First-principles data

[HISS] Ag6InAl (R-3): density of states within about 0.4 eV of the Fermi energy = 0.225 states/eV per atom
[DFT (r2SCAN)] BaLaTe2 (P63/mmc), neutral Ba vacancy, 32-atom cell: density of states within about 0.4 eV of the Fermi energy = 0.479 states/eV per atom
[DFT-PBEsol] monoclinic LaNi2Pt (C2/m), neutral vacancy on the nickel sublattice, 36-atom host supercell (remark: doubtful: it relaxed to a cell whose proportions differ from the given one's by over 8%): density of states within about 0.4 eV of the Fermi energy = 0.838 states/eV per atom
[DFT-PBEsol] Zr3VC2 (P63/mmc), neutral Zr interstitial, 36-atom cell (remark: not the ground state): density of states within about 0.4 eV of the Fermi energy = 0.642 states/eV per atom, degree of spin polarisation around EF = 11.87 %, total spin moment per cell = 3.704 μB, largest single-site spin moment (m_max) = 1.130 μB